{"formula": "MeNH2 adsorbed on bare Si(100), with buckled dimers (p(2×2))", "case": "coverage 0.85 per nm², intact", "xc": "r2SCAN+rVV10", "shortest bond from adsorbate N to surface Si [Å]": 1.94, "largest change in C-N bond length on adsorption [Å]": 0.024, "largest change in C-H bond length on adsorption [Å]": -0.010, "largest change in N-H bond length on adsorption [Å]": 0.009}
{"formula": "SiMe3Cl adsorbed on bare MgO(100)", "case": "coverage 0.71 per nm², reacted: split into SiC3H9 (on O) and Cl (on Mg), 1 Si-Cl bond opened", "xc": "r2SCAN+rVV10", "remark": "not checked against measurements; other products may be lower", "reactive adsorption energy from the gas (negative if exothermic) [eV]": -0.95}
{"formula": "4-atom copper cluster on the (110) surface of tantalum", "case": "lowest form found, unreacted with the surface", "xc": "RPBE", "remark": "the same calculation in r2SCAN+rVV10 missed its lab check", "binding energy per atom against isolated adatoms (positive if bound) [eV]": 0.05, "energy to detach one atom as an isolated adatom [eV]": 0.08, "energy per atom relative to the bulk metal [eV]": -0.27, "binding energy per atom against free atoms (positive if bound) [eV]": 3.31, "energy to split into adsorbed clusters of 2 and 2 atoms [eV]": 0.13}
{"formula": "the reaction MoO2Cl2* → MoO2Cl* + Cl* on Si-terminated tetragonal MoSi2(112) precovered with 7.3 O per nm²", "case": "1.24 nm² cell", "xc": "harmonic transition-state theory on optB88-vdW//rev-vdW-DF2", "remark": "the same calculation in rev-vdW-DF2 missed its lab check on clean surfaces' barriers; the surface itself rearranges; an adsorbed state may be short-lived; it may split as it lands; the layer has a lower arrangement that the search missed; may include a further rebuilding of the surface; may be too fast, as any rise to the separated fragments isn't counted", "log10 of the forward rate constant in s⁻¹ (200 °C)": 11.0, "log10 of the forward rate constant in s⁻¹ (300 °C)": 11.3, "log10 of the forward rate constant in s⁻¹ (400 °C)": 11.5}
{"formula": "thermally activated ALD of CoAl by successive exposure of the mixed aluminum/cobalt-terminated CoAl(110) surface to CoCl₂, Al(N(CH₃)₂)3 and H₂", "case": "doses: 10 Pa for 2 s then 100 Pa for 10 s then 100 Pa for 10 s, with 5 s purges", "xc": "a mean-field microkinetic model on r2SCAN+rVV10//rev-vdW-DF2 (worse than guessing on published processes)", "remark": "this model missed its lab check; growth from the precursor alone may be false; the slab's lower magnetic state isn't used; unlimited, CVD-like growth from an endless supply of gas, with solid C favoured; the amount may depend on the film's assumed reach", "net Al growth per cycle (400 °C) [atoms/nm²]": 38, "net Co growth per cycle (400 °C) [atoms/nm²]": 37}
{"formula": "clean (110) facet of Mo", "case": "(1-ethyl-1,4-cyclohexadiene)(ethylbenzene)ruthenium adsorbed, 1.12 nm² cell", "xc": "rev-vdW-DF2//r2SCAN+rVV10", "remark": "this method missed its lab check on desorption; crowded by its periodic images; the adsorbed molecule has a nearly broken bond", "molecular adsorption energy (negative if bound) [eV]": -4.08}
{"formula": "amorphous Al₂O₃ with 7.2 OH per 100 Å² of surface", "case": "tetrakis(dimethylamido)titanium adsorbed, 1.11 nm² cell, gas at 10 Pa", "xc": "transition-state theory on rev-vdW-DF2//r2SCAN+rVV10", "remark": "not checked against measurements; one patch of a glass that a learned potential made; the slab has a lower form", "log10 of the equilibrium fractional coverage by the intact molecule, ignoring reactions (250 °C)": -6.8}
{"formula": "gaseous HfBr(NMe2)", "case": "name: bromo(dimethylamido)hafnium", "xc": "ωB97M-V//ωB97X-D3(BJ)", "remark": "not checked against measurements; the spin-orbit correction may lower a closed shell slightly too much", "vertical ionization energy [eV]": 6.91, "adiabatic ionization energy [eV]": 6.62, "vertical electron affinity [eV]": 0.44, "adiabatic electron affinity [eV]": 0.65}
{"formula": "monoclinic hafnium oxide", "sg": "P2₁/c, monoclinic", "case": "strontium–nitrogen complex (Sr_{Hf}–N_{O}), charge +3, at a 3-fold site of O, C1 symmetry", "xc": "r²SCAN", "mean distance from N to 2 O neighbours (for the defect's N) [Å]": 1.268, "net spin moment [μB]": 0}
{"formula": "SiH/Rh(111)", "case": "1.01 nm² cell", "xc": "rev-vdW-DF2", "work function (7.9 per nm²) [eV]": 4.28, "mean Bader charge per adsorbate (7.9 per nm²) [e]": 0.84, "work function (9.9 per nm²) [eV]": 4.11, "mean Bader charge per adsorbate (9.9 per nm²) [e]": 0.81, "work function (12.9 per nm²) [eV]": 4.29, "mean Bader charge per adsorbate (12.9 per nm²) [e]": 0.62}
{"formula": "the aqueous cleavage of the Si-As bond of Si(OH)3-AsH2 (a cluster model of arsenic-doped silicon) by HF2⁻", "case": "3 further explicit waters, etchant at 1 mol/L, associative path", "xc": "LC-ωPBE-D3(BJ)/SMD//B3LYP-D4", "remark": "this method missed its lab check; the change with temperature is unreliable", "log10 of the Eyring rate per bond in s⁻¹ (80 °C, 1 mol/L of etchant)": 2.3}
{"formula": "interstitial oxygen in amorphous InGaZnO₄", "case": "mean over sites, Fermi level at the conduction band minimum, against ½O2", "xc": "DD-PBE0", "remark": "a learned potential made the glass; not checked against measurements, and a related check on crystals missed", "formation energy (charge 0) [eV]": 0.95, "formation energy (charge -2) [eV]": -1.86}
{"formula": "Yb-doped zinc-blende GaN (4.17% of cations replaced)", "case": "stress-free, one quasi-random Ga46Yb2N48 cell", "xc": "LDA", "remark": "not checked against measurements", "lattice constant a [Å]": 4.483}
{"formula": "intermediate in the gas-phase ligand metathesis Rh(CH₂CHCH₂)(CO)₂ + Si₂H₆ → RhH(CO)₂ + CH₂CHCH₂SiH₂SiH₃", "case": "singlet, whose only reacting bonds are the old Rh-C and the new Rh-H", "xc": "ωB97X-D3(BJ)", "Si-C distance (bond that the reaction forms) [Å]": 3.19, "Si-C Mayer bond order (bond that the reaction forms)": 0.08}
{"formula": "TaH₄⁺ + H + 2e⁻ channel in electron ionization of gaseous TaH₅", "xc": "ωB97M-V//ωB97X-D3(BJ)", "remark": "not checked against measurements", "thermochemical threshold energy at 0 K [eV]": 10.52}
{"formula": "Cu(111) + 1.5 Br/nm² (adsorbed on the bare surface)", "case": "0.66 nm² cell", "xc": "r2SCAN+rVV10", "number of broken back bonds in the cell": 0.0}
{"formula": "bare (010) face of beta-phase Ga₂O₃", "case": "reaction Ga* + Hacnac(g) → Ga(acnac)* + H* (on O) (acnac = 4-iminopent-2-en-2-olate) at a top Ga atom (originally bonded to 3 O), 1.37 nm² cell", "xc": "HSE06-D3(BJ)//r2SCAN+rVV10", "remark": "not checked against measurements; the surface is metastable, as it has a lower form", "reaction energy of the ligand's uptake [eV]": -3.26}
{"formula": "bixbyite In2O3", "sg": "Ia-3", "case": "N on O's site next to Si on In's site, charge +3, spin 1/2, on the In site with 6 O at a mean 2.19 Å, about C1 symmetry, nucleus: O with 1 N at 1.36 Å and 2 In at 2.31 to 2.35 Å, 1.36 Å from the atom with the most spin", "xc": "r2SCAN on HSE06 geometries", "remark": "in a test radical the isotropic part was over 25% off the all-electron value", "isotropic ¹⁷O hyperfine coupling a [MHz]": -35.8, "axial ¹⁷O hyperfine coupling b (A∥ = a + 2b) [MHz]": -34.7}
{"formula": "β-silicon nitride", "case": "titanium on the silicon site (Ti_{Si}), in the growth that favours it most, with chemical potentials relative to the elements of -2.87 eV for Ti and -1.6 eV for Si", "xc": "r2SCAN with HSE06 band edges", "remark": "an unsure finite-size correction; not checked against measurements", "formation energy with Fermi level at valence band top (charge -3) [eV]": 16.74, "formation energy with Fermi level at valence band top (charge -4) [eV]": 22.64}
{"formula": "zinc blende Si₀.₅Ge₀.₅", "sg": "F4̄3m, cubic", "case": "interstitial fluorine (Fᵢ), an ordered alloy, charge -1, C3v symmetry, local vibrational mode: the highest of 3, mainly a stretch of Si-F, in a phonon gap", "xc": "r²SCAN", "remark": "its lab check passed, but had no case like this; the cell may be too small; may depend on the cell's size and k-points", "isotope shift of the harmonic wavenumber (³⁰Si in place of ²⁸Si at a Si 1.85 Å from the defect's F) [cm-1]": -3.1}
{"formula": "non-crystalline In–Ga–Zn oxide with [In]:[Ga]:[Zn] = 3:1:2", "case": "In atom (neighbours O at 2.14, 2.17, 2.17, 2.21, 2.28 and 2.45 Å; nearest metal Zn at 3.16 Å), defect-free, quenched sample 2", "xc": "r2SCAN ΔSCF", "remark": "not checked against measurements; a learned potential made the glass", "core-level In 3d binding-energy shift (relative to its element's mean in the defect-free film) [eV]": 0.18}
{"formula": "the reaction SiH2OCH(CH3)2* → SiHOCH(CH3)2* + H* on C49-TiSi2(021)", "xc": "non-spin-polarized r2SCAN+rVV10//rev-vdW-DF2", "remark": "the same calculation in rev-vdW-DF2 missed its lab check; these minima needn't be the lowest", "forward barrier from the local minimum just before the transition state [eV]": 0.538, "reverse barrier from the local minimum just after the transition state [eV]": 0.050}
{"formula": "aqueous conversion of [In(C7H6N2)(OH)(H2O)4]²⁺ (octahedral, singlet, ligand bound by 1 ring N, protonated at ring N) to [In(C7H6N2)(OH)(H2O)3]²⁺ (trigonal bipyramidal, singlet, ligand bound by 1 ring N, protonated at ring N)", "case": "balanced by liquid water; ligand, in any protonation state: benzimidazole", "xc": "r2SCAN-D4/SMD//B3LYP-D4 with no outer waters", "remark": "not checked against measurements", "standard Gibbs energy change at 25 °C [kJ/mol]": 22.7}
{"formula": "MgCp2 adsorbed on bare rutile TiO2(110)", "case": "coverage 0.87 per nm², intact", "xc": "r2SCAN+rVV10", "remark": "partly dissociated, with a bond stretched by over 18%", "deformation energy of the surface [eV]": 1.66, "deformation energy of the adsorbate [eV]": 2.87, "interaction energy of the deformed adsorbate and surface [eV]": -6.30, "nonlocal dispersion term of the adsorption energy [eV]": -0.83}
{"formula": "reaction W(CO)₆(gas) + 4 SiH₃Cl(gas) ⟶ WSi₂(solid) + 2 SiCl₂(gas) + 6 CO(gas) + 6 H₂(gas)", "xc": "optB88-vdW//rev-vdW-DF2", "remark": "this method missed its lab check, putting depositions too far uphill", "electronic reaction energy [eV]": 6.68, "reaction free energy with each gas at 1 bar (200 °C) [eV]": 0.51, "reaction free energy with each gas at 1 bar (300 °C) [eV]": -0.64, "reaction free energy with each gas at 1 bar (400 °C) [eV]": -1.80}
{"formula": "polar orthorhombic zirconia", "case": "interstitial boron (Bᵢ)", "xc": "r2SCAN with HSE06 band edges", "remark": "a lower state may be missing; the host's gap may be too narrow", "transition level above valence band (+3/-1) [eV]": 4.08, "transition level below conduction band (+3/-1) [eV]": 1.42}
{"formula": "4H-silicon carbide", "case": "manganese on the silicon site (Mn_{Si}), 4H polytype, charge -1, spin 2, on the quasi-cubic site of Si, about Cs symmetry, nucleus: C with 3 Si at 1.83 to 1.87 Å and 1 Mn at 2.01 Å, 2.01 Å from the atom with the most spin", "xc": "r2SCAN on HSE06 geometries", "remark": "in a test radical the isotropic part was over 25% off the all-electron value", "isotropic ¹³C hyperfine coupling a [MHz]": -7.46, "axial ¹³C hyperfine coupling b (A∥ = a + 2b) [MHz]": -1.30}
{"formula": "amorphous SiO2 with 4.1 OH per nm²", "case": "reaction [C2H3O2]* + Zr(NMe2)4 → NMe2* + [C2H3O2]Zr(NMe2)3 (Zr(NMe2)4 = tetrakis(dimethylamido)zirconium) at a full inhibitor layer of acetic acid (bound by AcOH + OH* → C2H3O2* + H2O; 3.4 per nm²), 1.45 nm² cell, gas at 10 Pa", "xc": "transition-state theory on optB88-vdW//r2SCAN+rVV10", "remark": "not checked against measurements; one patch of a glass that a learned potential made; the slab has a lower form; with estimated vibrations", "Arrhenius activation energy of desorption of the gaseous product (250 °C) [eV]": 1.15, "log10 of the rate constant of desorption of the gaseous product in s⁻¹ (250 °C)": 10.1}
{"formula": "gas-phase dissociative ionization e⁻ + AsH2(OtBu) → AsH2 + OtBu⁺ (rearranged) + 2 e⁻", "xc": "B2GP-PLYP-D3(BJ)//ωB97X-D3(BJ)", "remark": "not checked against measurements", "thermochemical threshold energy at 0 K [eV]": 8.66}
{"formula": "gaseous thiophene", "xc": "ωB97X-D3(BJ)", "zero-point energy [eV]": 1.840}
{"formula": "amorphous In-Ga-Zn oxide (In:Ga:Zn = 2:1:3)", "case": "O atom (bonded to 3 In and 1 Zn; to 2 In and 1 Zn without the defect; 2.62 Å from the defect) at an O vacancy holding two H (charge 0; as two H on metals; the missing O was bonded to 1 In and 2 Zn; nearest metals Zn at 2.2 Å, In at 2.2 Å, Zn at 2.4 Å, In at 2.9 Å and Zn at 3.2 Å)", "xc": "LAK on r2SCAN geometries", "remark": "such values missed their lab check; a learned potential made the glass", "quadrupole coupling C_Q of ¹⁷O [MHz]": 3.18}
{"formula": "the reactant complex of the gas-phase reaction Hf(N(CH3)2)3Cp + HOSiH2OSiH2OH → Hf(OSiH2OSiH2OH)(N(CH3)2)2Cp + HN(CH3)2", "case": "singlet; second reactant: a molecular model of a pair of neighbouring silanols; surface modeled: silica", "xc": "PW6B95-D3(BJ)//ωB97X-D3(BJ)", "remark": "not checked against measurements", "enthalpy at 298 K relative to the separated reactants [kJ/mol]": -55.5}